Calculated properties

KO3 (P21) by r2SCAN meta-GGA → density 2.31 g/cm³, energy above competing phases 48 meV/atom, cohesive energy 3.01 eV/atom
Rb2NiCl6 (Fm-3m, no. 225) by r2SCAN+rVV10 → density 3.26 g/cm³, energy above competing phases -10 meV/atom, cohesive energy 3.11 eV/atom
LaPd2In (P63/mmc) by r2SCAN meta-GGA → density 8.76 g/cm³, energy above competing phases -21 meV/atom, cohesive energy 4.48 eV/atom, states at Fermi level 0.49 per eV per atom
CrTiF5 (C2/c, no. 15) by r2SCAN+rVV10 → density 3.48 g/cm³, energy above competing phases 44 meV/atom, cohesive energy 5.12 eV/atom
FeSbO4 (ferric antimonate) (Cm, no. 8) by r2SCAN+U → density 6.01 g/cm³, energy above competing phases 10 meV/atom [measured: FeSbO4 (rutile, P42/mnm): density 6 g/cm³ (powder)]
LiHoO2 (R-3m, no. 166) by r2SCAN meta-GGA → density 7.05 g/cm³, energy above competing phases 96 meV/atom
LuBiO3 (Pna21) by r2SCAN meta-GGA → density 9.69 g/cm³, energy above competing phases 36 meV/atom, cohesive energy 5.56 eV/atom
Tl2MgSe2 (P-3m1, no. 164) by r2SCAN+rVV10 → density 7.22 g/cm³, cohesive energy 3.20 eV/atom
O3-sodium titanium disulfide (R-3m, no. 166) by r2SCAN+rVV10 → density 3.09 g/cm³, energy above competing phases -50 meV/atom, cohesive energy 4.66 eV/atom, states at Fermi level 0.25 per eV per atom
Li10CuO4(O2)2 (P1, no. 1) by r2SCAN meta-GGA → density 2.62 g/cm³, cohesive energy 3.76 eV/atom
orthorhombic GdCoO3 by DFT (PBE) → density 8.17 g/cm³, energy above competing phases 25 meV/atom, cohesive energy 5.84 eV/atom [measured: density 8.397 g/cm³ (perovskite, from unit-cell volume)]
LaRu2Si2 (I4/mmm) by r2SCAN meta-GGA → density 7.38 g/cm³, cohesive energy 6.12 eV/atom, states at Fermi level 0.37 per eV per atom
La3Yb2Sb3As (P63/mcm) by r2SCAN meta-GGA → density 7.34 g/cm³, cohesive energy 4.30 eV/atom, states at Fermi level 0.656 per eV per atom
Li4Mo5O10 (P-1, no. 2) by r2SCAN+U → density 5.62 g/cm³, energy above competing phases 1 meV/atom
NaCuPd2O6 (Cmmm, no. 65) by r2SCAN meta-GGA → density 6.02 g/cm³, energy above competing phases 31 meV/atom, cohesive energy 3.75 eV/atom, states at Fermi level 0.21 per eV per atom
TlSe-type thallium indium selenide by DFT (PBE) → density 6.64 g/cm³, energy above competing phases -34 meV/atom, cohesive energy 2.92 eV/atom [measured: density 7.18 g/cm³ (tetragonal, single crystal, 293 K)]